Mo6EuS8 [R-3] | PBE | density: 5.79 g/cm³ | energy above competing phases: -8 meV/atom | cohesive energy: 5.21 eV/atom | states at Fermi level: 0.83 per eV per atom
BaCdN12 [I-42m] | r2SCAN | density: 2.07 g/cm³ | energy above competing phases: 298 meV/atom | cohesive energy: 4.18 eV/atom